Computed values

Formula; Symmetry; Case; Functional; Result
Hf2ZrV2Se10; C2/m; -; r²SCAN+rVV10; "density of states within about 0.4 eV of the Fermi energy 0.387 states/eV per atom; spin polarization around the Fermi energy 64.14 %; largest on-site spin moment 1.474 μB"
Sr2Pd4ZnP3; P-4m2; -; HSE06; density of states within about 0.4 eV of the Fermi energy 0.346 states/eV per atom
Cu3SbS4; Pmn2_1; substitutional iron on the copper site (site 1 of 2), 1 out of 12; PBEsol; "density of states within about 0.4 eV of the Fermi energy 0.434 states/eV per atom; spin polarization around the Fermi energy 2.63 %; total spin moment per cell 1.329 μB; largest on-site spin moment 1.339 μB"
Ru2CuAl3; Pmma; -; HSE12s; density of states within about 0.4 eV of the Fermi energy 0.317 states/eV per atom
Mn6AlGa2B6; C2/m; -; PBEsol; "density of states within about 0.4 eV of the Fermi energy 0.630 states/eV per atom; spin polarization around the Fermi energy 15.08 %; largest on-site spin moment 0.395 μB; alloy formation enthalpy from the Cmmm parent compounds Mn2AlB2 and Mn2GaB2 -0.651 meV atom⁻¹"
HfTaN2; P-3m1; substitutional zirconium on the hafnium site, 1 out of 9; SOGGA; density of states within about 0.4 eV of the Fermi energy 0.406 states/eV per atom
Ti5Te4; I4/m; substitutional antimony on the titanium site (12-fold site), 1 out of 15; r2SCAN; density of states within about 0.4 eV of the Fermi energy 0.784 states/eV per atom
fluorite-type PtAl2; Fm-3m; substitutional cadmium on the platinum site, 1 out of 16; PBEsol; density of states within about 0.4 eV of the Fermi energy 0.369 states/eV per atom